First-principles data

With DFT (PBEsol), we obtain for orthorhombic FeRuB₂ in Imm2, orthorhombic (remark: without LO-TO splitting) a maximum zone-center phonon frequency (no LO-TO splitting) of 880 cm-1.
With r²SCAN+rVV10, we obtain for orthorhombic tin(II) oxide in Pca2₁, orthorhombic (remark: without LO-TO splitting) a maximum zone-center phonon frequency (no LO-TO splitting) of 534 cm-1.
Calculations on cubic LiScNiSi in F-43m, cubic (biaxial ε∥ = +1.2%, (001) plane) with DFT (r2SCAN) yield a volume per atom of 13 Å³/atom.
With DFT (PBEsol), we obtain for trigonal Ge₃C in P-3m1, trigonal an elastic stiffness constant C33 of 229.3 GPa, an elastic stiffness constant C44 of 45.57 GPa, a polycrystalline Poisson's ratio ν (Hill average) of 0.253, a longitudinal wave velocity of the polycrystalline aggregate of 5.122 km s⁻¹, a polycrystalline shear wave velocity of 2.947 km s⁻¹ and a Debye temperature ΘD from the average sound velocity of 376.1 K.